TlHg2LiSe4 (I-42m) was studied in optB88-vdW, where its calculated band gap equals 0.00 eV.
GaW6Ti (Amm2) was studied in r²SCAN+SOC, where its volume per atom equals 15.8 A^3/atom.
Within PBEsol, Rb2ZnCl4 (I4/mmm) (remark: doubtful: two programs disagree under PBEsol) is found to have an ε(0) of 12.3.
cesium lead tribromide (CsPbBr3) (Cmcm) (biaxial ε∥ = +2.4%, (010) plane) was studied in r2SCAN, where its distance from Br to its farthest first-shell neighbor equals 3.071 Å and its ε⊥ (normal to the (010) plane) equals -4.049 %.
Within r2SCAN, In2Ir (I4/mcm) is found to have a density of states N(E) averaged over approximately EF ± 0.2 eV of 0.461 states/eV per atom, a polycrystalline shear modulus in the Voigt-Reuss-Hill approximation of 44.36 GPa, an E_VRH of 116.3 GPa, a C11 of 154.0 GPa, a C12 of 103.6 GPa and a C13 of 59.83 GPa.
Within r2SCAN, Mg3Hf4Zr2 (P-1) is found to have an E_f of 0.04 eV atom⁻¹.
Be5Se2Te3 (I-4m2) (at 6 GPa) was studied in PBEsol, where its volume per atom equals 18.5 A^3/atom.
Within EAM (force field), Ag3CuTi2 (P-6m2) (biaxial ε∥ = +1.5%, (11-20) plane) is found to have a strain energy per atom of 3.763 meV/atom and a mean in-plane stress (negative in compression) of 2.249 GPa.
Within r2SCAN, CdSi (Cmcm) is found to have a crystal density of 5.202 g/cm3, a mean nearest-neighbour distance of 2.483 Å, a length of lattice vector a of 4.620 Å, a lattice constant b of 10.22 Å, a cell parameter along the c axis of 3.801 Å and a mean bond length between the Cd site and its 6 nearest neighbours of 3.001 Å.
Within HSE06, Cu4SSeTe2 (P3m1) (biaxial ε∥ = +3%, (10-10) plane) is found to have a volume per atom of 21.2 A^3/atom.
Pd2Cu2Zn (I4/mmm) (on the lattice of Pd2Au2Zn) was studied in optB88-vdW, where its density of states N(E) averaged over approximately EF ± 0.2 eV equals 0.313 states/eV per atom.
B2 titanium monoaluminide (Pm-3m) was studied in BEEF-vdW, where its density of states N(E) averaged over approximately EF ± 0.2 eV equals 1.160 states/eV per atom, its mean Fermi velocity ⟨vF⟩ equals 2.680 10⁵ m/s and its energy relative to the P4/mmm phase equals 140.4 meV/atom.